Simulation summary

compound & space group & system & theory & remark & result \\
\hline
cubic BN (F-43m) with Mg on 6.25% of the B sites (5.3×10²¹ cm⁻³) & - & periodic array of neutral dopants, at the undoped r2SCAN lattice, no spin-orbit coupling & DFT (r2SCAN) & not checked against measurements & calculated band gap Eg of the undoped host 4.990 eV \\
diffusion of the substitutional S–Al-vacancy pair along the Σ3 (112)[1-10] STGB of CsCl-type RhAl & - & - & DFT (r2SCAN) & not checked against measurements & segregation energy of the defect from the RhAl lattice interior (negative = trapped at the boundary) -1.18 eV \\
YPtGe2 & Immm & r2SCAN-relaxed structure, a < b < c & PBEsol + Boltzmann transport with a constant mean free path & the same calculation in r2SCAN missed its lab check; so anisotropic that a polycrystal's value can lie far from the mean & ordinary low-field Hall coefficient RH for B ∥ a at 295 K (negative for electrons) 0.698 ×10⁻¹⁰ m³/C; ordinary RH at 295 K (H ∥ b, low-field limit, negative if electron-like) 1.80 ×10⁻¹⁰ m³/C; RH (ordinary, B → 0, B ∥ c, T = 295 K, negative if electron-like) 6.42 ×10⁻¹⁰ m³/C; ordinary RH at 295 K (low-field limit, directional average, negative if electron-like) 2.97 ×10⁻¹⁰ m³/C \\
Pb-substituted 3C-SiC (F-43m) at a doping level of 1.5×10²¹ atoms/cm³ (3.12% of C lattice positions) & - & periodically repeated neutral dopants, lattice constants fixed at the undoped r2SCAN values, no SOC & DFT (r2SCAN) & not checked against measurements; the valence band edge is ill-defined & energy shift upon doping of the lowest component of the split valence band maximum -0.318 eV; SW of the lowest VBM sublevel 74 %; doping-induced shift of the second-lowest VBM-derived level 1.208 eV; spectral weight (SW) of the second lowest of the levels split from the top of the valence band 21 % \\